Simulation summary

formula	symmetry	system	method	remark	result
LuCuAs2	P4/nmm	r2SCAN structure	HSE06 + Boltzmann transport with a constant mean free path	the same calculation in r2SCAN missed its lab check; the mean Hall coefficient's sign depends on the scattering that is assumed; so anisotropic that a polycrystal's value can lie far from the mean; numerically unsure, as it hardly conducts in one direction	low-field Hall coefficient R_0 for H ∥ a at T = 295 K -1.92 ×10⁻¹⁰ m³/C; low-field ordinary Hall coefficient R_H at 295 K for B ∥ c 2.29 ×10⁻¹⁰ m³/C; ordinary R_H at 295 K (low-field limit, directional average, negative if electron-like) -0.514 ×10⁻¹⁰ m³/C
hexagonal Zr5Pb3Te	No. 193	r2SCAN structure	r2SCAN + Boltzmann transport with a constant mean free path	this method missed its lab check; the bands' parts of the mean Hall coefficient nearly cancel, so unequal scattering could change even its sign	low-field Hall coefficient R_0 for H ∥ a at T = 295 K 18.2 ×10⁻¹⁰ m³/C; low-field ordinary Hall coefficient R_H at 295 K for B ∥ c -20.5 ×10⁻¹⁰ m³/C; ordinary R_H at 295 K (low-field limit, directional average, negative if electron-like) 5.26 ×10⁻¹⁰ m³/C
B2 TiRu	Pm-3m	r2SCAN structure	HSE06 + Boltzmann transport with a constant mean free path	the same calculation in r2SCAN missed its lab check	low-field ordinary Hall constant at 295 K (positive if hole-like) 3.28 ×10⁻¹⁰ m³/C
L12 VRh3	-	r2SCAN structure	PBEsol + Boltzmann transport with a constant mean free path	the same calculation in r2SCAN missed its lab check	low-field ordinary Hall constant at 295 K (positive if hole-like) 0.846 ×10⁻¹⁰ m³/C
orthorhombic PdSn3	No. 64	r2SCAN structure, axes b < c < a	r2SCAN with spin–orbit coupling + Boltzmann transport with a constant relaxation time	the same calculation in r2SCAN missed its lab check on Hall coefficients for a constant mean free path	low-field Hall coefficient R_0 for H ∥ a at T = 295 K -6.94 ×10⁻¹⁰ m³/C; normal Hall coefficient at 295 K (low field along b, negative for n-type conduction) 1.27 ×10⁻¹⁰ m³/C; low-field ordinary Hall coefficient R_H at 295 K for B ∥ c -1.36 ×10⁻¹⁰ m³/C; ordinary R_H at 295 K (low-field limit, directional average, negative if electron-like) -2.34 ×10⁻¹⁰ m³/C
B2 LiHg	-	r2SCAN structure	HSE06 + Boltzmann transport with a constant mean free path	the same calculation in r2SCAN missed its lab check	low-field ordinary Hall constant at 295 K (positive if hole-like) -0.569 ×10⁻¹⁰ m³/C
CaCu5-type SrCu5	No. 191	r2SCAN structure	LAK + Boltzmann transport with a constant mean free path	the same calculation in r2SCAN missed its lab check; a component's sign depends on the scattering that is assumed	low-field Hall coefficient R_0 for H ∥ a at T = 295 K -0.336 ×10⁻¹⁰ m³/C; low-field ordinary Hall coefficient R_H at 295 K for B ∥ c -2.83 ×10⁻¹⁰ m³/C; ordinary R_H at 295 K (low-field limit, directional average, negative if electron-like) -1.17 ×10⁻¹⁰ m³/C
δ-Ni2Al3	P-3m1	r2SCAN structure	PBEsol + Boltzmann transport with a constant relaxation time	the same calculation in r2SCAN missed its lab check on Hall coefficients for a constant mean free path	low-field Hall coefficient R_0 for H ∥ a at T = 295 K 2.70 ×10⁻¹⁰ m³/C; low-field ordinary Hall coefficient R_H at 295 K for B ∥ c 3.67 ×10⁻¹⁰ m³/C; ordinary R_H at 295 K (low-field limit, directional average, negative if electron-like) 3.02 ×10⁻¹⁰ m³/C
W	Im-3m	r2SCAN structure	PBEsol + Boltzmann transport with a constant relaxation time	the same calculation in r2SCAN missed its lab check on Hall coefficients for a constant mean free path; the mean Hall coefficient's sign depends on the scattering that is assumed	low-field ordinary Hall constant at 295 K (positive if hole-like) 0.408 ×10⁻¹⁰ m³/C
β′-NbRu	-	r2SCAN structure	LAK + Boltzmann transport with a constant relaxation time	the same calculation in r2SCAN missed its lab check on Hall coefficients for a constant mean free path; the lattice has imaginary phonons at 295 K in one or more functionals; the mean Hall coefficient's sign depends on the scattering that is assumed	low-field Hall coefficient R_0 for H ∥ a at T = 295 K 0.260 ×10⁻¹⁰ m³/C; low-field ordinary Hall coefficient R_H at 295 K for B ∥ c 0.640 ×10⁻¹⁰ m³/C; ordinary R_H at 295 K (low-field limit, directional average, negative if electron-like) 0.387 ×10⁻¹⁰ m³/C
cubic Mo3Al2C	No. 213	r2SCAN structure	PBEsol + Boltzmann transport with a constant relaxation time	the same calculation in r2SCAN missed its lab check on Hall coefficients for a constant mean free path	low-field ordinary Hall constant at 295 K (positive if hole-like) 12.6 ×10⁻¹⁰ m³/C
rutile TaO2	-	r2SCAN structure	LAK + Boltzmann transport with a constant mean free path	the same calculation in r2SCAN missed its lab check; the lattice has imaginary phonons at 295 K in one or more functionals; so anisotropic that a polycrystal's value can lie far from the mean	low-field Hall coefficient R_0 for H ∥ a at T = 295 K -2.54 ×10⁻¹⁰ m³/C; low-field ordinary Hall coefficient R_H at 295 K for B ∥ c -5.87 ×10⁻¹⁰ m³/C; ordinary R_H at 295 K (low-field limit, directional average, negative if electron-like) -3.65 ×10⁻¹⁰ m³/C
orthorhombic Ag3Sb	No. 59	r2SCAN structure, axes a < c < b	r2SCAN with spin–orbit coupling + Boltzmann transport with a constant relaxation time	the same calculation in r2SCAN missed its lab check on Hall coefficients for a constant mean free path; a component's sign depends on the scattering that is assumed	low-field Hall coefficient R_0 for H ∥ a at T = 295 K -26.9 ×10⁻¹⁰ m³/C; normal Hall coefficient at 295 K (low field along b, negative for n-type conduction) -2.08 ×10⁻¹⁰ m³/C; low-field ordinary Hall coefficient R_H at 295 K for B ∥ c -9.15 ×10⁻¹⁰ m³/C; ordinary R_H at 295 K (low-field limit, directional average, negative if electron-like) -12.7 ×10⁻¹⁰ m³/C
1T-TiSe2	P-3m1	r2SCAN structure	r2SCAN + Boltzmann transport with a constant mean free path	this method missed its lab check; without dispersion, so weakly bound layers or chains may lie too far apart; it has a gap, or nearly one, in some functional, so may be no metal; the lattice has imaginary phonons at 295 K in one or more functionals; the mean Hall coefficient's sign depends on the scattering that is assumed; so anisotropic that a polycrystal's value can lie far from the mean	low-field Hall coefficient R_0 for H ∥ a at T = 295 K -124 ×10⁻¹⁰ m³/C; low-field ordinary Hall coefficient R_H at 295 K for B ∥ c 44.8 ×10⁻¹⁰ m³/C; ordinary R_H at 295 K (low-field limit, directional average, negative if electron-like) -67.9 ×10⁻¹⁰ m³/C
K2Mg5Sn3	I4/mmm	r2SCAN structure	r2SCAN + Boltzmann transport with a constant mean free path	this method missed its lab check; a component's sign depends on the scattering that is assumed; the bands' parts of the mean Hall coefficient nearly cancel, so unequal scattering could change even its sign; so anisotropic that a polycrystal's value can lie far from the mean	low-field Hall coefficient R_0 for H ∥ a at T = 295 K 14.5 ×10⁻¹⁰ m³/C; low-field ordinary Hall coefficient R_H at 295 K for B ∥ c 40.0 ×10⁻¹⁰ m³/C; ordinary R_H at 295 K (low-field limit, directional average, negative if electron-like) 23.0 ×10⁻¹⁰ m³/C
hexagonal LuNi4B	No. 191	r2SCAN structure	LAK + Boltzmann transport with a constant mean free path	the same calculation in r2SCAN missed its lab check; a component's sign depends on the scattering that is assumed; so anisotropic that a polycrystal's value can lie far from the mean	low-field Hall coefficient R_0 for H ∥ a at T = 295 K -0.307 ×10⁻¹⁰ m³/C; low-field ordinary Hall coefficient R_H at 295 K for B ∥ c 1.55 ×10⁻¹⁰ m³/C; ordinary R_H at 295 K (low-field limit, directional average, negative if electron-like) 0.313 ×10⁻¹⁰ m³/C